* Rh(Me-amd)(CO)2 adsorbed on Rh(111) precovered with 5.1 C2H5 per nm², 1.57 nm² cell, Me-amd: N,N'-dimethylacetamidinate: rev-vdW-DF2 (remark: a ligand is bound by another atom than usual) Rh-O bond length within the adsorbate 2.11 Å, longest C-O bond length within the adsorbate 1.26 Å